DFT results

1. ZB AlN:Zn,O (8.33% of cations replaced by Zn, 8.33% of anions by O), zero pressure, one Al$_{44}$Zn$_4$N$_{44}$O$_4$ SQS: r2SCAN meta-GGA (remark: not checked against measurements) ΔE relative to wurtzite 36.4 meV per formula unit
2. zinc blende AlN with Mg on 25% of the cation sites and Zr on 25% of the cation sites, stress-free, one quasi-random Al24Mg12Zr12N48 cell: r2SCAN+rVV10 (remark: not checked against measurements) ΔE relative to wurtzite 101.6 meV per formula unit